Calculated properties

Within PBEsol, Reuss's bound at 300 K, rhombohedral Zr₃Nb₆Ge₂C₇ in R3̄m is found to have a bulk modulus in the Reuss approximation at 300 K calculated with the PBEsol functional of 224.9 GPa.
Ca3Zn6Ga5 in Immm was studied in PBEsol, Reuss's bound at 300 K, where its bulk modulus in the Reuss approximation at 300 K calculated with the PBEsol functional equals 58.3 GPa.
rhombohedral Ga₂Al₄Si₅P₅ in R3m was studied in PBEsol, Reuss's bound at 300 K, where its bulk modulus in the Reuss approximation at 300 K calculated with the PBEsol functional equals 83.6 GPa.
Within PBEsol, Reuss's bound at 300 K, Pd3Ga7 in Im-3m is found to have a bulk modulus in the Reuss approximation at 300 K calculated with the PBEsol functional of 104.1 GPa.